Computed values

compound & symmetry & system & method & remark & result \\
\hline
diffusion of the N vacancy along the Σ7 (321)[-111] symmetric tilt grain boundary in rock-salt TiN & - & - & RPBE & not checked against measurements & migration barrier along [-111] 2.22 eV; migration barrier along [1-45] 2.22 eV; excess migration barrier over bulk for the easiest direction -1.11 eV; migration barrier in the easiest direction minus the bulk's, plus the segregation energy -1.40 eV \\
beta-Ga$_2$O$_3$ & C2/m, no. 12 & $\mathrm{V_{Ga}}$–$\mathrm{N_{O}}$, Ga site: 4-fold O coordination, mean distance 1.84 Å, O site: 3-fold Ga coordination, mean distance 1.87 Å, net moment 0 μB (q = -2) and 1 μB (q = -3) & r²SCAN & one charge is never the lowest (negative U); a lower electronic state was found; the pair isn't bound at some charges; such energies were too low in their lab check & vertical photoionization energy for electron emission from charge state -3 2.62 eV \\
AlN:Li,Hf (4.17 and 8.33 cat%, respectively), layered hexagonal structure with the layers fixed flat & - & zero stress, one Al$_{42}$Hf$_4$Li$_2$N$_{48}$ special quasirandom structure (SQS) & LDA & the same calculation in HSE06 missed its lab check & computed bandgap energy (counting any defect levels) 2.3 eV \\
InP & - & $\mathrm{V_{P}}$–$\mathrm{Sn_{In}}$, charge +1, spin 1/2, about Cs symmetry, nucleus: Sn with 3 P at 2.61 Å, part of the defect, 3.85 Å from the atom with the most spin & HSE06 & this charge is never the stable one; the isotropic part lacks core polarization & isotropic component of the tin-119 hyperfine tensor -5066 MHz; ¹¹⁹Sn dipolar hyperfine coupling T (A∥ = a$_{iso}$ + 2T) -46.0 MHz \\
Cr at the bcc Mo Σ5 (310)[001] symmetric tilt GB & - & Mo substitutional site, 2.1 Å off the boundary plane, 1 solute/0.78 nm² & r²SCAN & this method missed its lab check & segregation energy relative to a substitutional site in bulk Mo (negative = favorable segregation) -0.06 eV \\
amorphous In-Ga-Zn-O (In:Ga:Zn = 10:1:1) & - & Ga atom (bonded to 5 O at 1.81 to 2.07 Å), quenched structure 5, no defects & r²SCAN with semicore states & such values missed their lab check; a learned potential made the glass & C_Q (e²qQ/h) of ⁷¹Ga -18.8 MHz \\
amorphous As2Se3 & - & reaction As-Se + HCl → As-Cl + H-Se of one molecule with one As-Se bond, at one 2.42 Å bond picked as typical, with the attacked As bonded to 3 Se, and the leaving Se to 2 As at an angle of 100° to the bond & r²SCAN+rVV10 & this method missed its lab check on reaction energies; a learned potential made the glass & ΔE$_r$ with respect to the isolated gas molecule and the empty glass host (exothermic if < 0) 0.29 eV \\
GaAs & - & point defect $\mathrm{Au_{Ga}}$, defect conc. 1E20/cm³, zero charge, 2 unpaired e⁻ & HSE06 (partly with r²SCAN force constants) + T-matrix and Boltzmann transport & the same calculation in r2SCAN missed its lab check; leaves out scattering by the defect's spin or reorientation; rough, as its electronic state depends on the k-points & mean rate of pure mass-difference scattering of phonons by defects at 0.5 THz 0.038 ns⁻¹; mean rate of pure mass-difference scattering of phonons by defects at 1 THz 1.0 ns⁻¹; mean rate of pure mass-difference scattering of phonons by defects at 1.5 THz 20 ns⁻¹; mean rate of pure mass-difference scattering of phonons by defects at 2 THz 69 ns⁻¹; mean rate of pure mass-difference scattering of phonons by defects at 3 THz 25 ns⁻¹; mean rate of pure mass-difference scattering of phonons by defects at 4 THz 7.9 ns⁻¹ \\
monolayer of MoS2, then modified (S replaced by 2 O: 5.7 per nm²) & - & recoil ejection of SO3 from the surface, kick along the outward normal to the group SO3 as a whole with ligands that it shared with its neighbours, which has 1 S-O and 1 O-Mo bonds to the surface and whose S lies 0.71 Å below the highest atom, 1.40 nm² cell at 0 K & HSE06 on r²SCAN geometries & not checked against measurements & energy cost of removing a neutral SO$_3$ group with both fragment and surface held rigid 3.36 eV \\
4H-SiC & - & $\mathrm{C_{i}}$–$\mathrm{Sc_{Si}}$, 4H polytype, charge -2, spin 1/2, on the quasi-cubic site of Si, about Cs symmetry, nucleus: Sc with 5 C at 2.09 to 2.17 Å, part of the defect, 2.09 Å from the atom with the most spin & HSE06 & transition-metal guests' couplings missed their lab check & A(⁴⁵Sc) principal value of smallest magnitude 22.7 MHz; scandium-45 principal hyperfine parameter of second-largest magnitude -26.4 MHz; scandium-45 principal hyperfine parameter of greatest magnitude -45.7 MHz; core contribution to the ⁴⁵Sc Fermi contact term -19.6 MHz \\
SiHI$_2$–H bond-breaking step SiH$_2$I$_2$* → SiHI$_2$* + H* on Si-terminated CoSi$_2$(111) with 3.6 CO nm⁻² preadsorbed & - & cell cross-section 1.12 nm^2 & r²SCAN+rVV10//rev-vdW-DF2 & the same calculation in rev-vdW-DF2 missed its lab check on clean surfaces' barriers; the clean surface's value is doubtful & coverage-induced shift of the transition-state energy from its clean-surface value, both relative to the gas phase 0.34 eV \\
near-interface oxygen vacancy in a-La$_2$O$_3$/a-HfO$_2$ & - & a-HfO$_2$ side, 2.2 Å from interface 2, site with 4 Hf nearest neighbors, Fermi level at the valence band maximum of a-La$_2$O$_3$, O$_2$ molecule reference & HSE06 & one site in one model; the defect moves or rebonds away from this site; not converged with the cell's size; a lower structure may be missing; not checked against measurements & ΔH$_f$ (q = +2) -0.93 eV \\